Relaxed structures from a DFT study of Nb on Al's site at the 1/2⟨110⟩ 60° dislocation in Al (Fm-3m)

They can include metastable forms and reference structures, such as a clean host or a free molecule. Learned potentials proposed many of the starting structures, and made any amorphous part.

The defect in the dipole's cell (Al629Nb), relaxed in PBEsol with the first 429 atoms held:
630
Lattice="43.3893 0 -0.7098 1.2841 27.7781 0.7352 0 0 8.5178" pbc="T T T"
Al 25.912 0.876 -0.267
Al 20.826 1.059 -0.305
Al 22.583 3.271 -0.233
Al 24.313 5.518 -0.17
Al 21.109 7.94 -0.125
Al 22.811 10.21 -0.08
Al 24.48 12.485 -0.044
Al 26.127 14.764 -0.018
Al 29.335 19.42 0.063
Al 27.115 21.808 0.186
Al 3.698 10.674 0.251
Al 32.484 21.824 0.323
Al 28.861 24.051 0.342
Al 23.665 24.211 0.286
Al 25.457 26.413 0.371
Al 30.59 26.328 0.469
Al 34.118 24.101 0.629
Al 2.873 1.386 0.794
Al 4.491 3.717 0.83
Al 37.713 21.954 0.808
Al 39.265 24.295 0.781
Al 44.328 24.488 0.819
Al 41.233 19.77 0.943
Al 42.745 22.14 0.854
Al 8.019 1.49 0.991
Al 23.372 0.953 1.127
Al 18.273 1.177 1.109
Al 13.153 1.408 1.09
Al 9.747 3.768 1.118
Al 6.125 5.994 1.135
Al 36.403 19.545 1.119
Al 25.104 3.194 1.203
Al 20.053 3.373 1.179
Al 14.944 3.61 1.175
Al 21.814 5.596 1.242
Al 16.768 5.804 1.251
Al 11.492 6.012 1.274
Al 23.559 7.853 1.292
Al 18.676 8.045 1.302
Al 13.914 8.303 1.338
Al 9.278 8.399 1.398
Al 20.391 10.314 1.353
Al 15.6 10.571 1.396
Al 22.07 12.585 1.393
Al 17.28 12.84 1.433
Al 23.725 14.857 1.426
Al 31.666 19.453 1.421
Al 10.841 10.766 1.463
Al 12.485 13.056 1.479
Al 18.94 15.113 1.468
Al 14.131 15.335 1.505
Al 9.285 15.421 1.545
Al 25.39 17.122 1.455
Al 20.624 17.385 1.509
Al 15.8 17.611 1.541
Al 27.021 19.411 1.516
Al 2.543 26.828 1.519
Al 4.59 8.361 1.597
Al 6.091 10.733 1.584
Al 7.673 13.087 1.55
Al 4.438 15.35 1.617
Al 1.169 17.57 1.647
Al 6.042 17.709 1.586
Al 10.927 17.733 1.557
Al 22.338 19.655 1.564
Al 2.744 19.945 1.594
Al 17.502 19.881 1.586
Al 12.593 20.028 1.586
Al 7.667 20.05 1.58
Al 29.827 21.796 1.633
Al 24.432 21.901 1.617
Al 19.306 22.127 1.638
Al 4.342 22.299 1.57
Al 14.298 22.302 1.631
Al 9.317 22.37 1.6
Al 5.97 24.639 1.578
Al 7.621 26.969 1.622
Al 2.851 12.971 1.67
Al 26.252 24.1 1.717
Al 21.102 24.333 1.704
Al 16.026 24.549 1.694
Al 10.992 24.67 1.651
Al 12.698 26.944 1.728
Al 28.019 26.343 1.823
Al 22.895 26.523 1.777
Al 17.784 26.762 1.766
Al 31.489 24.067 1.857
Al 35.144 21.873 2.079
Al 36.709 24.197 2.152
Al 41.802 24.394 2.223
Al 5.437 1.463 2.298
Al 43.678 19.864 2.326
Al 40.24 22.048 2.268
Al 7.12 3.751 2.441
Al 42.132 17.473 2.403
Al 38.805 19.665 2.425
Al 20.826 1.059 2.534
Al 15.714 1.298 2.523
Al 10.59 1.477 2.476
Al 25.912 0.876 2.572
Al 22.583 3.271 2.606
Al 17.508 3.488 2.596
Al 12.357 3.721 2.583
Al 24.312 5.518 2.669
Al 19.304 5.694 2.663
Al 14.176 5.92 2.684
Al 8.78 6.023 2.666
Al 21.109 7.94 2.714
Al 16.274 8.166 2.736
Al 34.022 19.457 2.706
Al 11.592 8.408 2.785
Al 22.811 10.21 2.76
Al 17.988 10.436 2.791
Al 13.221 10.698 2.846
Al 24.48 12.485 2.796
Al 19.672 12.708 2.832
Al 26.127 14.764 2.822
Al 27.771 17.053 2.838
Al 6.946 8.365 2.88
Al 8.466 10.761 2.934
Al 14.886 12.964 2.875
Al 10.078 13.096 2.929
Al 21.332 14.981 2.868
Al 16.541 15.235 2.907
Al 11.711 15.399 2.942
Al 23.012 17.25 2.905
Al 18.22 17.507 2.947
Al 29.335 19.42 2.902
Al 5.264 13.044 3.023
Al 6.861 15.402 2.995
Al 3.602 17.651 3.031
Al 8.484 17.739 2.988
Al 13.367 17.689 2.969
Al 24.698 19.518 2.963
Al 19.935 19.776 2.998
Al 5.204 20.01 3.003
Al 15.051 19.967 3.008
Al 10.131 20.057 3.002
Al 27.115 21.808 3.026
Al 1.852 22.226 2.984
Al 6.83 22.35 3.002
Al 11.806 22.353 3.037
Al 3.457 24.572 2.968
Al 8.481 24.676 3.034
Al 5.082 26.911 2.983
Al 3.698 10.674 3.091
Al 2.017 15.271 3.087
Al 21.842 22.017 3.05
Al 16.796 22.224 3.058
Al 23.665 24.211 3.125
Al 18.557 24.448 3.121
Al 13.506 24.626 3.097
Al 10.161 26.978 3.105
Al 32.484 21.824 3.162
Al 28.861 24.051 3.181
Al 25.457 26.413 3.21
Al 20.337 26.644 3.191
Al 15.237 26.868 3.173
Al 30.59 26.328 3.308
Al 34.118 24.101 3.468
Al 2.873 1.386 3.633
Al 37.713 21.954 3.647
Al 39.265 24.295 3.62
Al 4.491 3.717 3.669
Al 42.745 22.14 3.694
Al 44.328 24.488 3.658
Al 8.019 1.49 3.83
Al 41.233 19.77 3.782
Al 18.273 1.177 3.948
Al 13.153 1.408 3.929
Al 23.372 0.953 3.966
Al 25.104 3.194 4.042
Al 20.053 3.373 4.018
Al 14.944 3.61 4.014
Al 9.747 3.768 3.958
Al 6.125 5.994 3.974
Al 36.403 19.545 3.958
Al 21.814 5.596 4.082
Al 16.768 5.804 4.09
Al 11.492 6.012 4.114
Al 23.559 7.853 4.131
Al 18.676 8.045 4.142
Al 13.914 8.303 4.177
Al 9.278 8.399 4.238
Al 20.391 10.314 4.192
Al 15.6 10.571 4.235
Al 22.07 12.585 4.233
Al 10.841 10.766 4.302
Al 17.28 12.84 4.272
Al 12.485 13.056 4.318
Al 23.725 14.857 4.265
Al 18.94 15.113 4.308
Al 14.131 15.335 4.344
Al 25.39 17.122 4.294
Al 20.624 17.385 4.349
Al 31.666 19.453 4.26
Al 4.59 8.361 4.436
Al 6.091 10.733 4.423
Al 7.673 13.087 4.389
Al 9.285 15.421 4.384
Al 15.8 17.611 4.38
Al 6.042 17.709 4.425
Al 10.927 17.733 4.397
Al 27.021 19.411 4.355
Al 22.338 19.655 4.403
Al 2.744 19.945 4.433
Al 17.502 19.881 4.426
Al 12.593 20.028 4.425
Al 7.667 20.05 4.419
Al 4.342 22.299 4.409
Al 9.317 22.37 4.44
Al 5.97 24.639 4.417
Al 2.543 26.828 4.358
Al 2.851 12.971 4.509
Al 4.438 15.35 4.456
Al 1.169 17.57 4.487
Al 29.827 21.796 4.472
Al 24.432 21.901 4.456
Al 19.306 22.127 4.477
Al 14.298 22.302 4.47
Al 21.102 24.333 4.543
Al 16.026 24.549 4.533
Al 10.992 24.67 4.49
Al 7.621 26.969 4.461
Al 26.252 24.1 4.556
Al 22.895 26.523 4.617
Al 17.784 26.762 4.605
Al 12.698 26.944 4.567
Al 31.489 24.067 4.696
Al 28.019 26.343 4.662
Al 35.144 21.873 4.918
Al 36.709 24.197 4.991
Al 5.437 1.463 5.137
Al 40.24 22.048 5.107
Al 41.802 24.394 5.062
Al 42.132 17.473 5.243
Al 43.678 19.864 5.165
Al 10.59 1.477 5.316
Al 7.12 3.751 5.281
Al 38.805 19.665 5.265
Al 25.912 0.876 5.411
Al 20.826 1.059 5.374
Al 15.714 1.298 5.362
Al 22.583 3.271 5.445
Al 17.508 3.488 5.436
Al 12.357 3.721 5.422
Al 24.312 5.518 5.508
Al 19.304 5.694 5.502
Al 14.176 5.92 5.523
Al 8.78 6.023 5.506
Al 34.022 19.457 5.545
Al 21.109 7.94 5.553
Al 16.274 8.166 5.576
Al 11.592 8.408 5.624
Al 22.811 10.21 5.599
Al 17.988 10.436 5.63
Al 24.48 12.485 5.635
Al 6.946 8.365 5.72
Al 13.221 10.698 5.685
Al 19.672 12.708 5.671
Al 14.886 12.964 5.714
Al 26.127 14.764 5.661
Al 21.332 14.981 5.707
Al 16.541 15.235 5.746
Al 27.771 17.053 5.677
Al 23.012 17.25 5.744
Al 29.335 19.42 5.742
Al 8.466 10.761 5.773
Al 10.078 13.096 5.768
Al 6.861 15.402 5.835
Al 11.711 15.399 5.781
Al 18.22 17.507 5.787
Al 8.484 17.739 5.827
Al 13.367 17.689 5.809
Al 24.698 19.518 5.802
Al 19.935 19.776 5.837
Al 5.204 20.01 5.842
Al 15.051 19.967 5.847
Al 10.131 20.057 5.841
Al 1.852 22.226 5.823
Al 6.83 22.35 5.841
Al 3.457 24.572 5.807
Al 5.082 26.911 5.823
Al 3.698 10.674 5.93
Al 5.264 13.044 5.863
Al 2.017 15.271 5.926
Al 3.602 17.651 5.871
Al 27.115 21.808 5.865
Al 21.842 22.017 5.889
Al 16.796 22.224 5.897
Al 11.806 22.353 5.877
Al 13.506 24.626 5.936
Al 8.481 24.676 5.873
Al 10.161 26.978 5.945
Al 32.484 21.824 6.002
Al 28.861 24.051 6.02
Al 23.665 24.211 5.965
Al 18.557 24.448 5.96
Al 25.457 26.413 6.049
Al 20.337 26.644 6.031
Al 15.237 26.868 6.012
Al 30.59 26.328 6.147
Al 34.118 24.101 6.307
Al 2.873 1.386 6.472
Al 4.491 3.717 6.508
Al 37.713 21.954 6.486
Al 42.745 22.14 6.533
Al 39.265 24.295 6.459
Al 44.328 24.488 6.497
Al 41.233 19.77 6.622
Al 8.019 1.49 6.669
Al 23.372 0.953 6.806
Al 18.273 1.177 6.787
Al 13.153 1.408 6.769
Al 9.747 3.768 6.797
Al 6.125 5.994 6.814
Al 36.403 19.545 6.797
Al 25.104 3.194 6.882
Al 20.053 3.373 6.858
Al 14.944 3.61 6.853
Al 21.814 5.596 6.921
Al 16.768 5.804 6.929
Al 11.493 6.012 6.953
Al 23.559 7.853 6.971
Al 18.676 8.045 6.981
Al 13.914 8.303 7.016
Al 20.391 10.314 7.032
Al 9.278 8.399 7.077
Al 15.6 10.571 7.074
Al 10.841 10.766 7.142
Al 22.07 12.585 7.072
Al 17.28 12.84 7.112
Al 23.725 14.857 7.105
Al 18.94 15.113 7.147
Al 25.39 17.122 7.134
Al 31.666 19.453 7.1
Al 7.673 13.087 7.228
Al 12.485 13.056 7.157
Al 14.131 15.335 7.183
Al 9.285 15.421 7.223
Al 20.624 17.385 7.188
Al 15.8 17.611 7.219
Al 10.927 17.733 7.236
Al 27.021 19.411 7.194
Al 22.338 19.655 7.243
Al 4.342 22.299 7.248
Al 2.543 26.828 7.197
Al 4.59 8.361 7.275
Al 6.091 10.733 7.262
Al 2.851 12.971 7.348
Al 4.438 15.35 7.295
Al 1.169 17.57 7.326
Al 6.042 17.709 7.265
Al 2.744 19.945 7.273
Al 17.502 19.881 7.265
Al 12.593 20.028 7.264
Al 7.667 20.05 7.258
Al 29.827 21.796 7.312
Al 24.432 21.901 7.295
Al 19.306 22.127 7.316
Al 14.298 22.302 7.31
Al 9.317 22.37 7.279
Al 5.97 24.639 7.256
Al 10.992 24.67 7.33
Al 7.621 26.969 7.301
Al 26.252 24.1 7.396
Al 21.102 24.333 7.382
Al 16.026 24.549 7.372
Al 17.784 26.762 7.445
Al 12.698 26.944 7.406
Al 31.489 24.067 7.536
Al 28.019 26.343 7.502
Al 22.895 26.523 7.456
Al 35.144 21.873 7.758
Al 36.709 24.197 7.831
Al 40.24 22.048 7.947
Al 41.802 24.394 7.901
Al 5.437 1.463 7.977
Al 43.678 19.864 8.005
Al 7.12 3.751 8.12
Al 42.132 17.473 8.082
Al 38.805 19.665 8.104
Al 15.714 1.298 8.202
Al 10.59 1.477 8.155
Al 17.508 3.488 8.275
Al 12.357 3.721 8.262
Al 19.304 5.694 8.341
Al 8.78 6.023 8.345
Al 14.176 5.92 8.362
Al 16.274 8.166 8.415
Al 34.022 19.457 8.385
Al 11.592 8.408 8.464
Al 17.988 10.436 8.47
Al 13.221 10.698 8.524
Al 19.672 12.708 8.511
Al 21.332 14.981 8.546
Al 27.771 17.053 8.516
Al 6.946 8.365 8.559
Al 8.466 10.761 8.613
Al 14.886 12.964 8.553
Al 10.078 13.096 8.607
Al 16.541 15.235 8.586
Al 11.711 15.399 8.621
Al 23.012 17.25 8.583
Al 18.22 17.507 8.626
Al 13.367 17.689 8.648
Al 24.698 19.518 8.641
Al 3.457 24.572 8.647
Al 5.264 13.044 8.702
Al 6.861 15.402 8.674
Al 3.602 17.651 8.71
Al 8.484 17.739 8.667
Al 19.935 19.776 8.677
Al 5.204 20.01 8.681
Al 15.051 19.967 8.687
Al 10.131 20.057 8.68
Al 21.842 22.017 8.728
Al 1.852 22.226 8.663
Al 16.796 22.224 8.737
Al 6.83 22.35 8.681
Al 11.806 22.353 8.716
Al 8.481 24.676 8.713
Al 5.082 26.911 8.662
Al 2.017 15.271 8.766
Al 18.557 24.448 8.8
Al 13.506 24.626 8.776
Al 10.161 26.978 8.784
Al 20.337 26.644 8.87
Al 15.237 26.868 8.852
Al 42.279 10.448 -0.292
Al 39.018 12.66 -0.258
Al 30.986 0.848 -0.168
Al 27.614 3.152 -0.191
Al 35.866 7.871 -0.17
Al 40.76 8.043 -0.188
Al 37.458 10.269 -0.17
Al 34.173 12.461 -0.155
Al 36.071 0.99 -0.064
Al 32.626 3.164 -0.124
Al 37.669 3.336 -0.068
Al 29.293 5.453 -0.146
Al 34.247 5.492 -0.102
Al 39.23 5.687 -0.108
Al 26.019 7.794 -0.127
Al 30.949 7.775 -0.122
Al 27.684 10.086 -0.095
Al 32.586 10.096 -0.132
Al 29.323 12.4 -0.083
Al 30.941 14.732 -0.087
Al 41.153 1.187 0
Al 42.734 3.521 -0.028
Al 2.209 8.271 0.343
Al 0.896 5.864 0.654
Al 35.741 26.431 0.665
Al 40.845 26.631 0.754
Al 42.992 15.171 1.013
Al 39.717 17.364 1.043
Al 41.425 12.757 1.099
Al 38.169 14.952 1.148
Al 28.448 0.843 1.195
Al 43.191 8.15 1.167
Al 39.881 10.358 1.193
Al 36.6 12.565 1.219
Al 34.916 17.14 1.21
Al 33.525 0.9 1.312
Al 30.124 3.144 1.264
Al 35.139 3.224 1.325
Al 26.809 5.468 1.262
Al 31.765 5.457 1.292
Al 36.72 5.606 1.306
Al 41.751 5.769 1.325
Al 28.485 7.765 1.297
Al 33.435 7.785 1.29
Al 38.291 7.974 1.265
Al 25.241 10.132 1.331
Al 30.134 10.08 1.31
Al 35.039 10.148 1.268
Al 31.755 12.411 1.304
Al 33.349 14.769 1.279
Al 38.608 1.089 1.389
Al 40.188 3.429 1.37
Al 26.9 12.42 1.358
Al 28.534 14.724 1.372
Al 30.145 17.059 1.367
Al 1.296 10.568 1.763
Al 33.174 26.357 2.001
Al 1.903 3.621 2.148
Al 38.294 26.529 2.14
Al 0.316 1.288 2.161
Al 3.467 5.944 2.219
Al 43.393 26.73 2.2
Al 43.832 12.868 2.449
Al 40.581 15.063 2.501
Al 37.312 17.249 2.539
Al 27.614 3.151 2.648
Al 40.76 8.043 2.647
Al 37.459 10.273 2.64
Al 42.285 10.45 2.553
Al 39.019 12.663 2.585
Al 35.758 14.846 2.638
Al 30.985 0.849 2.679
Al 32.624 3.164 2.717
Al 29.293 5.452 2.701
Al 34.248 5.494 2.709
Al 39.235 5.688 2.737
Al 26.018 7.794 2.714
Al 30.949 7.773 2.715
Al 35.866 7.868 2.732
Al 27.684 10.085 2.739
Al 32.585 10.099 2.714
Al 34.173 12.461 2.685
Al 30.941 14.733 2.748
Al 32.522 17.084 2.717
Al 36.072 0.993 2.781
Al 41.151 1.186 2.833
Al 37.669 3.337 2.769
Al 42.736 3.52 2.807
Al 29.321 12.402 2.753
Al 2.209 8.271 3.183
Al 0.894 5.866 3.487
Al 35.741 26.432 3.507
Al 40.843 26.629 3.594
Al 41.424 12.752 3.942
Al 42.99 15.167 3.855
Al 39.715 17.362 3.886
Al 28.449 0.845 4.034
Al 43.189 8.154 4.006
Al 39.848 10.334 4.032
Al 38.165 14.95 3.99
Al 30.125 3.149 4.107
Al 26.805 5.468 4.104
Al 31.806 5.478 4.132
Al 28.486 7.763 4.138
Al 33.43 7.814 4.142
Al 38.298 7.945 4.115
Al 30.114 10.093 4.146
Al 35.012 10.14 4.12
Al 31.735 12.426 4.141
Al 36.593 12.519 4.061
Al 33.351 14.771 4.118
Al 34.914 17.142 4.053
Al 33.532 0.907 4.157
Al 38.604 1.091 4.229
Al 35.149 3.262 4.163
Al 40.215 3.414 4.204
Al 36.757 5.606 4.16
Al 41.773 5.76 4.16
Al 25.243 10.132 4.17
Al 26.897 12.422 4.197
Al 28.532 14.727 4.21
Al 30.147 17.059 4.206
Al 1.297 10.569 4.605
Al 33.177 26.357 4.839
Al 0.317 1.284 4.998
Al 1.902 3.621 4.986
Al 38.296 26.533 4.98
Al 43.389 26.733 5.038
Al 3.466 5.944 5.058
Al 43.832 12.865 5.289
Al 40.578 15.057 5.338
Al 42.264 10.442 5.388
Al 39.01 12.648 5.421
Al 37.309 17.248 5.38
Al 30.989 0.852 5.515
Al 27.616 3.155 5.488
Al 29.318 5.462 5.538
Nb 35.871 7.867 5.538
Al 40.752 8.031 5.487
Al 37.424 10.215 5.496
Al 34.164 12.446 5.522
Al 35.758 14.822 5.473
Al 36.071 1.011 5.618
Al 32.637 3.181 5.555
Al 37.681 3.347 5.611
Al 42.751 3.512 5.648
Al 34.293 5.543 5.562
Al 39.297 5.65 5.576
Al 26.017 7.794 5.553
Al 30.964 7.789 5.557
Al 27.683 10.089 5.582
Al 32.534 10.135 5.553
Al 29.311 12.409 5.595
Al 30.938 14.733 5.589
Al 32.521 17.087 5.557
Al 41.155 1.186 5.675
Al 2.209 8.271 6.022
Al 0.895 5.866 6.329
Al 35.743 26.435 6.344
Al 40.843 26.63 6.432
Al 42.991 15.168 6.693
Al 39.715 17.363 6.724
Al 43.188 8.153 6.844
Al 41.423 12.751 6.774
Al 38.164 14.95 6.822
Al 28.449 0.846 6.873
Al 30.127 3.15 6.938
Al 26.806 5.467 6.938
Al 38.302 7.947 6.933
Al 35.012 10.144 6.933
Al 39.846 10.337 6.872
Al 36.594 12.52 6.897
Al 34.915 17.141 6.888
Al 33.533 0.908 6.986
Al 35.152 3.265 7.004
Al 31.807 5.481 6.972
Al 36.75 5.613 6.972
Al 41.773 5.759 7.007
Al 28.486 7.762 6.975
Al 33.435 7.813 6.957
Al 25.244 10.132 7.01
Al 30.115 10.091 6.994
Al 26.897 12.422 7.037
Al 31.736 12.426 6.987
Al 33.351 14.771 6.955
Al 30.146 17.058 7.046
Al 38.605 1.091 7.069
Al 40.211 3.416 7.053
Al 28.532 14.726 7.051
Al 1.295 10.569 7.439
Al 33.175 26.356 7.677
Al 0.317 1.286 7.84
Al 1.902 3.622 7.827
Al 38.295 26.531 7.815
Al 3.467 5.944 7.898
Al 43.389 26.731 7.878
Al 43.832 12.868 8.127
Al 40.58 15.061 8.174
Al 37.311 17.25 8.219
Al 35.758 14.846 8.308
Al 32.522 17.085 8.395

The defect in the perfect supercell (Al242Nb), relaxed in PBEsol with the first 39 atoms held:
243
Lattice="22.1298 0 1.4196 12.2943 20.8642 1.4196 0 0 8.5178" pbc="T T T"
Al 7.377 6.955 1.42
Al 9.016 9.273 1.42
Al 8.196 4.637 2.839
Al 9.836 6.955 2.839
Al 6.557 9.273 2.839
Al 11.475 9.273 2.839
Al 18.032 11.591 2.839
Al 22.949 11.591 2.839
Al 19.671 13.91 2.839
Al 21.31 16.228 2.839
Al 7.377 6.955 4.259
Al 9.016 9.273 4.259
Al 20.491 11.591 4.259
Al 25.408 11.591 4.259
Al 22.13 13.91 4.259
Al 8.196 4.637 5.679
Al 9.836 6.955 5.679
Al 6.557 9.273 5.679
Al 11.475 9.273 5.679
Al 18.032 11.591 5.679
Al 22.949 11.591 5.679
Al 19.671 13.91 5.679
Al 21.31 16.228 5.679
Al 7.377 6.955 7.098
Al 9.016 9.273 7.098
Al 20.491 11.591 7.098
Al 25.408 11.591 7.098
Al 22.13 13.91 7.098
Al 8.196 4.637 8.518
Al 9.836 6.955 8.518
Al 6.557 9.273 8.518
Al 11.475 9.273 8.518
Al 18.032 11.591 8.518
Al 22.949 11.591 8.518
Al 19.671 13.91 8.518
Al 21.31 16.228 8.518
Al 20.491 11.591 9.937
Al 25.408 11.591 9.937
Al 22.13 13.91 9.937
Al 2.447 0.005 1.421
Al 7.376 0.001 1.419
Al 4.091 2.325 1.418
Al 9.015 2.318 1.42
Al 13.922 2.328 1.421
Al 18.868 2.29 1.416
Al 5.735 4.638 1.42
Al 10.652 4.637 1.419
Al 15.563 4.643 1.423
Al 17.22 6.945 1.417
Al 12.294 6.958 1.421
Al 13.937 9.274 1.418
Al 10.649 11.597 1.42
Al 15.57 11.59 1.42
Al 12.286 13.919 1.418
Al 13.944 16.222 1.425
Al 4.909 0.005 2.84
Al 9.838 0.001 2.838
Al 19.674 0.002 2.808
Al 1.65 2.344 2.84
Al 6.552 2.323 2.841
Al 11.477 2.317 2.842
Al 16.418 2.303 2.839
Al 3.281 4.646 2.841
Al 13.117 4.639 2.841
Al 18.039 4.623 2.843
Al 22.967 4.655 2.838
Al 19.676 6.949 2.837
Al 4.917 6.956 2.84
Al 14.758 6.953 2.841
Al 24.593 6.96 2.836
Al 16.396 9.271 2.839
Al 21.314 9.274 2.839
Al 26.231 9.271 2.841
Al 8.193 11.591 2.84
Al 13.109 11.593 2.84
Al 27.867 11.59 2.837
Al 9.831 13.917 2.835
Al 14.75 13.911 2.844
Al 24.591 13.908 2.839
Al 29.507 13.909 2.833
Al 11.467 16.24 2.842
Al 16.393 16.229 2.841
Al 26.23 16.227 2.834
Al 31.136 16.253 2.841
Al 18.029 18.549 2.841
Al 22.953 18.545 2.838
Al 27.892 18.543 2.841
Al 13.089 18.564 2.84
Al 32.77 18.574 2.837
Al 24.597 20.86 2.836
Al 29.535 20.859 2.83
Al 21.335 2.35 2.858
Al 2.447 0.007 4.26
Al 7.374 0 4.26
Al 22.094 0.032 4.26
Al 4.092 2.324 4.264
Al 9.011 2.321 4.26
Al 13.948 2.317 4.259
Al 18.895 2.296 4.259
Al 5.735 4.641 4.26
Al 10.658 4.633 4.261
Al 15.582 4.626 4.259
Al 20.505 4.654 4.26
Al 17.219 6.944 4.259
Al 12.295 6.953 4.258
Al 22.135 6.961 4.26
Al 13.932 9.274 4.259
Al 18.857 9.268 4.259
Al 23.776 9.278 4.258
Al 10.65 11.596 4.259
Al 15.575 11.59 4.259
Al 12.288 13.92 4.26
Al 17.212 13.912 4.26
Al 27.042 13.904 4.253
Al 13.924 16.238 4.26
Al 18.848 16.232 4.257
Al 23.772 16.223 4.259
Al 28.671 16.211 4.255
Al 15.558 18.547 4.26
Al 20.496 18.544 4.258
Al 25.415 18.54 4.255
Al 30.302 18.517 4.276
Al 27.06 20.857 4.258
Al 4.909 0.005 5.682
Al 9.836 -0.001 5.679
Al 1.614 2.321 5.677
Al 6.553 2.32 5.68
Al 11.477 2.315 5.677
Al 16.418 2.3 5.678
Al 21.335 2.347 5.662
Al 3.277 4.637 5.684
Al 13.114 4.635 5.677
Al 18.04 4.624 5.676
Al 22.965 4.653 5.683
Al 19.676 6.947 5.683
Al 4.915 6.957 5.679
Al 14.757 6.953 5.675
Al 24.595 6.961 5.685
Al 16.398 9.271 5.679
Al 21.314 9.273 5.678
Al 26.231 9.275 5.678
Al 8.193 11.59 5.679
Al 13.111 11.593 5.679
Al 27.862 11.587 5.68
Al 9.831 13.915 5.681
Al 14.749 13.911 5.677
Al 24.59 13.907 5.679
Al 29.502 13.903 5.677
Al 11.468 16.242 5.676
Al 16.39 16.225 5.677
Al 26.226 16.218 5.677
Al 31.132 16.21 5.678
Al 18.03 18.548 5.676
Al 22.955 18.541 5.678
Al 27.857 18.52 5.678
Al 13.088 18.561 5.679
Al 32.741 18.568 5.679
Al 29.543 20.832 5.678
Al 24.598 20.86 5.678
Al 7.377 0.001 7.098
Al 22.101 0.006 7.108
Al 4.072 2.311 7.098
Al 9.019 2.318 7.098
Al 13.924 2.327 7.096
Al 18.866 2.29 7.101
Al 5.735 4.632 7.1
Al 10.652 4.637 7.097
Al 15.563 4.642 7.094
Al 20.501 4.611 7.097
Al 17.221 6.945 7.1
Al 12.294 6.958 7.096
Al 22.13 6.955 7.105
Al 13.937 9.274 7.099
Al 18.858 9.267 7.098
Al 23.77 9.275 7.101
Al 10.651 11.595 7.1
Al 15.57 11.59 7.1
Al 12.287 13.919 7.101
Al 17.213 13.906 7.097
Al 27.044 13.904 7.102
Al 13.944 16.221 7.095
Al 18.855 16.228 7.099
Al 23.772 16.227 7.098
Al 28.67 16.209 7.099
Al 15.584 18.536 7.098
Al 20.491 18.547 7.098
Al 25.415 18.539 7.099
Al 30.302 18.514 7.08
Al 27.06 20.859 7.097
Al 31.962 20.862 7.131
Al 4.908 0.004 8.518
Al 9.835 -0.001 8.518
Al 14.775 0.011 8.516
Nb 19.671 0 8.518
Al 1.616 2.318 8.522
Al 6.554 2.319 8.516
Al 11.474 2.317 8.518
Al 16.359 2.335 8.517
Al 21.292 2.292 8.518
Al 3.276 4.637 8.516
Al 13.098 4.645 8.517
Al 18.026 4.61 8.518
Al 22.954 4.639 8.52
Al 19.676 6.929 8.518
Al 4.915 6.953 8.519
Al 14.758 6.952 8.517
Al 24.588 6.956 8.52
Al 16.396 9.271 8.518
Al 21.309 9.27 8.519
Al 26.228 9.273 8.521
Al 8.198 11.593 8.517
Al 13.111 11.593 8.518
Al 27.866 11.592 8.518
Al 9.831 13.934 8.518
Al 14.749 13.912 8.519
Al 24.592 13.911 8.517
Al 29.507 13.91 8.52
Al 16.409 16.219 8.519
Al 26.231 16.227 8.52
Al 11.481 16.255 8.518
Al 31.133 16.252 8.513
Al 13.147 18.529 8.52
Al 18.032 18.547 8.517
Al 22.952 18.546 8.52
Al 27.891 18.546 8.514
Al 32.769 18.574 8.523
Al 14.731 20.853 8.52
Al 24.599 20.861 8.518
Al 29.533 20.857 8.528
Al 22.103 0.007 9.928
Al 20.503 4.613 9.942
Al 22.13 6.954 9.935
Al 18.857 9.27 9.936
Al 23.77 9.272 9.938
Al 17.213 13.906 9.94
Al 27.048 13.908 9.935
Al 18.854 16.228 9.939
Al 23.771 16.232 9.936
Al 28.682 16.225 9.935
Al 15.582 18.537 9.941
Al 20.488 18.547 9.938
Al 25.434 18.553 9.938
Al 30.344 18.573 9.938
